Within HSE06 ΔSCF on r²SCAN+rVV10 geometries, a C atom (in C2H6In; bonded to 3 H and In; one of 2 alike) of reacted InMe3 (split into C2H6In (on O) and CH3 (on Si)) on dried amorphous SiO₂ surface with strained, exposed Si and a free OH density of 1.4 nm⁻² (θ = 0.69 nm⁻²) (remark: not checked against measurements; one small patch, and a learned potential made the glass; the surface is metastable, as it has a lower form; other products may be lower) is found to have a C 1s XPS chemical shift vs. gas-phase In(CH3)3 (C bonded to 3 H and In) of 0.34 eV.